First-principles data

We ran r2SCAN meta-GGA on the 237Np Mössbauer spectrum of Li5NpN4 (Immm) and found that its neptunium isomer shift referenced to NpAl2 is -67 mm/s.

We ran r²SCAN+rVV10 on the 237Np Mössbauer spectrum of K3Tm3NpS8 (R-3m) and found that its neptunium isomer shift referenced to NpAl2 is -5 mm/s.